reaction Mo(N(CH3)2)2* + O* → Mo(CH3NCH2)(N(CH3)2)* + OH* on Mo(110)
functional: r2SCAN+rVV10//rev-vdW-DF2
remark: the same calculation in rev-vdW-DF2 missed its lab check
barrier height from the separately adsorbed reactants: 1.55 eV